the gas-phase ion-pair formation e⁻ + AsCl2(SMe) → AsCl(SMe)⁺ + Cl⁻ + e⁻ was studied in ωB97M-V//ωB97X-D3(BJ) (remark: not checked against measurements), where its thermodynamic threshold (T = 0 K) equals 7.21 eV.
the gas-phase dissociative electron attachment e⁻ + Ru(MeCp)H → Ru(MeCp) + H⁻ was studied in r2SCAN-D4//ωB97X-D3(BJ) (remark: not checked against measurements), where its thermodynamic threshold (T = 0 K) equals 2.60 eV.
Within ωB97M-V//ωB97X-D3(BJ), the gas-phase dissociative ionization e⁻ + WCl5(OMe2) → WCl4(OMe2) + Cl⁺ + 2 e⁻ (remark: not checked against measurements) is found to have a thermodynamic threshold (T = 0 K) of 15.60 eV.
Within ωB97M-V//ωB97X-D3(BJ), the gas-phase dissociative electron attachment e⁻ + InMe(NMe2)2 → In(NMe2)2⁻ + CH3 (remark: not checked against measurements) is found to have a thermodynamic threshold (T = 0 K) of 0.68 eV.